Computed values

According to r2SCAN+rVV10, CrMo2Te4Se2 (R3m) has a magnetization M of 0.00 μB per atom.

According to r2SCAN+rVV10, CuHgUI6 (C2) has a magnetization M of 0.00 μB per atom.

At the DFT (r2SCAN) level, Sr₂ZnIrO₆ (P-1) shows a magnetization M of 0.00 μB per atom.

At the r2SCAN+rVV10 level, C₆H₁₈O₆OsP₃S₆ (C2/c) shows a magnetization M of 0.03 μB per atom.

At the DFT (r2SCAN) level, V2CrGe (P42/mmc) shows a magnetization M of 0.00 μB per atom.

At the r2SCAN+U level, FrCrV₂O₇ (P2/c) shows a magnetization M of 0.27 μB per atom.

At the r2SCAN+rVV10 level, C₂₄H₂₈Co₂ (P-1) shows a magnetization M of 0.00 μB per atom.

At the r2SCAN+rVV10 level, TiSnTe₂ (R-3m) shows a magnetization M of 0.00 μB per atom.